Simulation summary

At the LDA level, wurtzite-type Al₀.₆₇Sc₀.₃₃N with gallium substituted on 16.7% of the cation sites (Al₂₄Sc₁₆Ga₈N₄₈ SQS (one configuration), (0001) film strained biaxially by +2%, homogeneous +P to -P or reverse switching through the layered hexagonal structure) (remark: not checked against measurements) shows a switching barrier of 114.8 meV per formula unit and an energy of the reversed state relative to the start, with the dopants left in place of 2.9 meV per formula unit.
At the r²SCAN+rVV10 level, a slab model of the orthorhombic Pbcn Hf₀.₅Zr₀.₅O₂ (001) surface (free-standing, 6 cation layers) (indices based on a 5.0 × 5.7 × 5.2 Å unit cell, layered Hf/Zr ordering, bare surfaces) (remark: this method missed its lab check) shows a change from the bulk in the spacing between cation layers 1 and 2 (counted from the surface, mean of both faces) of -1.5 %, a change from the bulk in the spacing between cation layers 2 and 3 (counted from the surface, mean of both faces) of 1.4 % and a change from the bulk in the spacing between cation layers 3 and 4 (counted from the surface, mean of both faces) of -1.1 %.
According to PBEsol, polar orthorhombic (Pca21) HfO2 with Ca on 3.12% of the cation sites and compensating vacancies on 1.56% of the O sites ((111) film at +2% biaxial strain, one quasi-random Hf31CaO63 cell) (remark: not checked against measurements) has a mean static permittivity (at fixed strain) of 24.7, a static permittivity normal to the film (at fixed strain) of 23.2, a mean optical permittivity of 5.06, a static permittivity along the long axis a (at fixed strain) of 21.3, a static permittivity along b (at fixed strain) of 26.8 and a static permittivity along the polar axis c (at fixed strain) of 25.9.
According to r²SCAN ΔSCF on r²SCAN+rVV10 geometries, a C atom (in C9H9O3Ru; bonded to 2 H, C and Ru, and to Ru of the surface) of the adsorbed product of the step Ru(dmbd)(CO)3 → C9H9O3Ru* + H* (Ru(dmbd)(CO)3 dissociates at a C-H bond of one of the diene's methyls; dmbd = 2,3-dimethylbutadiene) on bare Ru(0001) slab (adsorbate coverage of 0.99 per nm²) (remark: its lab check passed, but had no case like this; the product may have lower forms) has a core-level C 1s binding energy (from the Fermi level, calibrated to one measured line) of 284.09 eV.
At the PBEsol + Landauer transport level, the Σ5 (001) twist grain boundary in rock-salt ZrN (remark: the same calculation in r2SCAN missed its lab check on pure metals' clean boundaries) shows a specific resistance of 1.25 fΩ m², a mean electron reflection probability of 56.7 % and a Landauer conductance per area of 0.4547 ×10¹⁵ S/m².
At the r²SCAN+rVV10 level, one Li atom on free-standing pristine hexagonal bilayer SiO2 (at the transition state for passing through) shows a deformation energy of the sheet of 0.25 eV.
At the rev-vdW-DF2 level, solid Sn(C9H15N2Si)Cl3 (C9H15N2Si has SMILES Cc1cccc([N-][Si](C)(C)C)n1) (molecular crystal, SG P1̄, 4 f.u./primitive cell) (remark: this method missed its lab check on differences between like compounds; this functional's sublimation energies depend on the pseudopotentials) shows a static sublimation energy (no vibrations) of 120.1 kJ/mol, a sublimation enthalpy at 298 K (estimated as the static energy minus 2RT) of 115.1 kJ/mol, an energy to separate the crystal into unrelaxed molecules of 125.6 kJ/mol and an energy change of a free molecule on relaxing from its shape in the crystal of -5.5 kJ/mol.
At the rev-vdW-DF2//r²SCAN+rVV10 level, the etch step *MoCl2 + *Cl → MoCl3(g) (the Mo is an adatom, and takes Cl from the terrace) on Mo(110) with 0.9 Cl/nm² on the terrace (surface area of 1.12 nm² per cell) (remark: not checked against measurements) shows a reaction energy (to the adsorbed product in its lowest form found) of 0.71 eV.
At the scalar-relativistic PBE0 level, the Na–Na pair (neutral atoms, isolated) (pair energy minus the sum of the isolated-atom energies, lowest state found) (remark: not checked against measurements) shows an interaction energy (2.4 Å apart) of -0.294 eV and an interaction energy (2.6 Å apart) of -0.509 eV.
At the HSE06//r²SCAN+rVV10 level, the reaction OH(surface) + 1/2 F2(g) → F(surface) + 1/2 O2(g) + 1/2 H2(g) on α-cristobalite SiO₂(101) with 4.9 single silanols per nm², after replacing 0.6 OH per nm² by F (surface area of 1.63 nm² per cell) (remark: not checked against measurements) shows a mean reaction energy (from zero up to this coverage) of -0.68 eV.
According to optB88-vdW//r²SCAN+rVV10, the reaction Mo(NMe2)4 → Mo(NMe2)3* + NMe2* (Mo(NMe2)4 = tetrakis(dimethylamido)molybdenum) at a full inhibitor layer of (dimethylamino)trimethylsilane (bound by SiMe3(NMe2) → SiC5H14N* + ½ H2; 2.0 per nm²) on W(110) (clean surface) (A = 1.48 nm² per cell) (remark: not checked against measurements; the inhibitors move aside, over an unknown barrier) has a transition-state energy (relative to the separated reactants) of 1.63 eV, an activation barrier (from the adsorbed state) of 2.44 eV and a shift of the transition-state energy by the inhibitor (inhibited less uninhibited surface, each at its best site) of 5.79 eV.
At the r²SCAN level, a Zn atom (bonded to 4 O; 3.17 Å from the defect) at an O vacancy holding one H (charge -1; as H on metal; the missing O was bonded to 1 In, 1 Ga and 1 Zn; nearest metals In at 1.5 Å, Ga at 1.7 Å, Zn at 1.9 Å, Zn at 3.4 Å and Zn at 3.4 Å) in low-density a-InGaZnO₄ model with ρ = 5.24 g·cm⁻³ (remark: such values missed their lab check; a learned potential made the glass; metals trap two of the electrons, and in HSE06 such forms are almost never as stable as charge +1) shows a quadrupole coupling C_Q of ⁶⁷Zn of -12.6 MHz and a field-gradient asymmetry η of 0.88.
At the PBEsol level, V_Ni migration along the CsCl-type NiAl Σ3(111)[11̄0] STGB (remark: not checked against measurements) shows a migration barrier (along [1-10]) of 2.20 eV, a migration barrier (along [11-2]) of 2.20 eV, a migration barrier in the easiest direction minus the bulk's of -0.44 eV and a migration barrier in the easiest direction minus the bulk's, plus the segregation energy of -0.63 eV.
At the HSE06 on r²SCAN+rVV10 geometries level, Ni-substituted Pbca Hf₀.₅Zr₀.₅O₂ (antipolar orthorhombic), Ni/(all cations) = 6.25%, compensating O vacancy site fraction = 3.12% (no applied stress, one SQS realization with cell contents Hf₁₅Zr₁₅Ni₂O₆₂) (remark: not checked against measurements) shows an energy relative to the polar Pca21 phase of -2.1 meV per formula unit.
According to r²SCAN+rVV10, a free-standing θ-Al₂O₃(100) slab (C2/m) with 6 cation layers (indexed with a = 11.8 Å, b = 2.9 Å, c = 5.6 Å, slab cell relaxed in plane, per-area values normalized to the as-cut area, no adsorbates) (remark: the same calculation in HSE06 missed its lab check; the k-mesh can miss a band edge) has an ionisation energy (from the bulk band edge, mean of both faces) of 7.04 eV.
At the RPBE//rev-vdW-DF2 level, C2H4 adsorbed on Al/Sc-terminated Al3Sc(111) precovered with 13.8 N per nm² (1.16 nm² cell) (remark: the same calculation in rev-vdW-DF2 missed its lab check on clean surfaces; the surface itself rearranges; the layer rearranges into a lower form than its reference; the layer is metastable) shows an adsorption energy (negative if bound) of -0.65 eV and a change in adsorption energy from the clean surface (positive if weaker) of -0.39 eV.
According to r²SCAN-D4//ωB97X-D3(BJ), the gas-phase ligand exchange Ru(C2H5)Cp(CO)2 + SiH2Cl2 → RuHCp(CO)2 + SiHCl2CH2CH3 (remark: not checked against measurements) has a reaction enthalpy at 298 K of -81.3 kJ/mol.
According to ωB97M-V//r²SCAN+rVV10, the reaction Al(CH3)3(g) → Al(CH3)2* + CH3* (dissociative adsorption; Al(CH3)2 goes to the C atom and CH3 to the Si atom) at an atom of a step's edge and a top atom bonded to it (bare C and bare Si) on otherwise H-terminated 4H-SiC(0001) with bilayer steps (A = 2.62 nm² per surface cell) (remark: not checked against measurements) has a reaction energy (from the separated reactants to the product) of -3.66 eV.
According to LAK on r²SCAN geometries, an In atom (with a share of the trapped electrons; neighbours O at 2.13, 2.28, 2.32 and 2.37 Å; nearest metal Ga at 2.81 Å; 1.89 Å from the defect) at an O vacancy (charge 0; the missing O was bonded to 2 In and 1 Ga; nearest metals Ga at 1.6 Å, In at 1.9 Å, In at 2.6 Å, Zn at 2.7 Å and Zn at 2.9 Å) in amorphous multicomponent oxide with In, Ga and Zn cations in a mole ratio of 2:1:1 (remark: such values missed their lab check, which had only other elements; a learned potential made the glass; the sign means little, as η is near 1) has a quadrupole coupling C_Q of ¹¹⁵In of -364 MHz and a field-gradient asymmetry η of 0.93.
At the r²SCAN+rVV10 level, an isolated C atom on suspended monolayer h-BN with one B monovacancy (remark: r2SCAN+rVV10 missed the one such barrier measured; only between two bound sites, not for getting free) shows a barrier to pass through the sheet from where it lands of 0.04 eV.
At the RPBE//r²SCAN+rVV10 level, the removal of one surface atom as H2O(g) on initially bare m-HfO₂(1̄11) after adsorption of 1.5 HBr/nm² (surface area of 1.31 nm² per cell) (remark: not checked against measurements; an upper bound) shows a removal energy (at the easiest site found, with any ligands taken from the surface) of 1.83 eV.
According to scalar-relativistic Hartree-Fock, the isolated neutral Si–Re diatomic system (pair energy minus the sum of the isolated-atom energies, lowest state found) (remark: not checked against measurements) has an interaction energy (0.6 Å apart) of 820.5 eV, an interaction energy (0.7 Å apart) of 486.4 eV and an interaction energy (0.8 Å apart) of 303.4 eV.
According to r²SCAN-D4//PBE0-D3(BJ), the gas-phase reaction CH3CH(CH3)CH3 → CH3CHCH3 + CH3 has a reaction enthalpy at 298 K of 327.4 kJ/mol.
According to transition-state theory on HSE06-D3(BJ)//r²SCAN+rVV10 with a ωB97M-V cluster correction, the etch step (*Si)2(*SiH)Ge(OH) + H2O(g) → (*Si)(*SiH)Ge(OH)2 + *SiH (H2O breaking the Ge-Si back bond) on Si0.5Ge0.5(100)-(2×1), with one H on each dimer atom (at the Ge that starts bonded to O at 1.81, Si at 2.40, Si at 2.42 and Si at 2.46 Å, whose 2.42 Å bond breaks, 1.22 nm² cell) (remark: r2SCAN+rVV10 missed its lab check on barriers; one random arrangement of the alloy) has a log10 of the rate of crossing the barrier in s⁻¹ (from the gas at 1 Torr, per free site, 25 °C) of -21.6, a log10 of the rate of crossing the barrier in s⁻¹ (from the gas at 1 Torr, per free site, 250 °C) of -11.6, a log10 of the rate of crossing the barrier in s⁻¹ (from the gas at 1 Torr, per free site, 600 °C) of -6.2, a log10 of the rate constant of crossing the barrier in s⁻¹ (from the adsorbed state, 25 °C) of -19.2, a log10 of the rate constant of crossing the barrier in s⁻¹ (from the adsorbed state, 250 °C) of -6.2 and a log10 of the rate constant of crossing the barrier in s⁻¹ (from the adsorbed state, 600 °C) of 0.7.
At the ωB97M-V/C-PCM//B3LYP-D4 level, the aqueous oxidation of the Si-Si bond of Si(OH)-Si across the dimer of a nine-atom cage cut from Si(100) and capped with H (a cluster model of silicon) by H2O2 (microsolvated by 3 additional H2O, c(etchant) = 1 mol/L, oxidation in multiple steps) (remark: this method missed its lab check; the change with temperature is unreliable) shows a log10 of the Eyring rate per bond in s⁻¹ (80 °C, 1 mol/L of etchant) of -3.1.
According to binary-encounter-Bethe (BEB) theory on Hartree-Fock orbitals with an ωB97M-V threshold, gaseous Ir(SiH3)(CO)2 (name: dicarbonyl(silyl)iridium) (remark: not checked against measurements; Hartree-Fock's electronic state may differ from DFT's) has an electron-impact ionization rate coefficient (Maxwellian electrons, kT = 2 eV) of 5.5e-16 m³/s, an electron-impact ionization rate coefficient (Maxwellian electrons, kT = 3 eV) of 3.9e-15 m³/s, an electron-impact ionization rate coefficient (Maxwellian electrons, kT = 5 eV) of 2.3e-14 m³/s and an electron-impact ionization rate coefficient (Maxwellian electrons, kT = 10 eV) of 1.1e-13 m³/s.
According to r²SCAN, an O atom (bonded to 2 Ga and 2 Zn; 2.90 Å from the defect) at an O vacancy holding one H (charge +1; as H on metal; the missing O was bonded to 3 In and 1 Ga; nearest metals Ga at 1.8 Å, In at 2.4 Å, In at 2.5 Å, In at 2.5 Å and Ga at 3.6 Å) in amorphous multicomponent oxide with In, Ga and Zn cations in a mole ratio of 2:1:2 (remark: such values missed their lab check; a learned potential made the glass) has a quadrupole coupling C_Q of ¹⁷O of 2.53 MHz and a field-gradient asymmetry η of 0.70.
At the HSE06 level, wurtzite-type ZnO with magnesium substituted on 16.7% of the cation sites (no applied stress, one SQS realization with cell contents Zn₄₀Mg₈O₄₈) (remark: not checked against measurements) shows a static permittivity perpendicular to c (at fixed strain) of 7.56 and a static permittivity along c (at fixed strain) of 8.53.
According to transition-state theory on optB88-vdW//r²SCAN+rVV10, the reaction Mo(NMe2)3* + H2 → MoH(NMe2)2* + HNMe2 on amorphous Si3N4 with 4.3 NH2 and 4.3 NH per nm², carrying the product of N-H* + Mo(NMe2)4 → N-Mo(NMe2)3* + HNMe2 (1.16 nm² cell, gas at 10 Pa) (remark: not checked against measurements; a structure isn't fully relaxed; its edge-sharing tetrahedra may be unusually reactive; one patch of a glass that a learned potential made; the reference surface relaxed to a lower form; the slab has a lower form) has a log10 of the net rate per site in s⁻¹, ignoring competing reactions (150 °C) of -10.2, a log10 of the net rate per site in s⁻¹, ignoring competing reactions (250 °C) of -7.8, a log10 of the net rate per site in s⁻¹, ignoring competing reactions (350 °C) of -6.2 and a log10 of the net rate per site in s⁻¹, ignoring competing reactions (450 °C) of -5.0.
At the r²SCAN+rVV10//rev-vdW-DF2 level, the *TaNBr₃ + *H → *TaNBr₂ + *HBr step over N-terminated ε-phase TaN(101̄1) (remark: the same calculation in rev-vdW-DF2 missed its lab check; only an estimate, as no saddle converged) shows an activation barrier from the separately adsorbed reactants of 2.47 eV.
According to scalar-relativistic PBE0, the isolated neutral Ne–Mg diatomic system (lowest-energy electronic solution found, head-on encounter, energy as ECM) (remark: not checked against measurements) has a distance of closest approach (at 1 eV) of 1.891 Å, a distance of closest approach (at 3 eV) of 1.529 Å, a distance of closest approach (at 10 eV) of 1.243 Å, a distance of closest approach (at 30 eV) of 1.017 Å, a distance of closest approach (at 100 eV) of 0.777 Å and a distance of closest approach (at 300 eV) of 0.514 Å.
According to CCSD(T)//ωB97X-D3(BJ), gaseous GeH3Br (name: bromogermane) has a vertical ionization energy of 10.57 eV.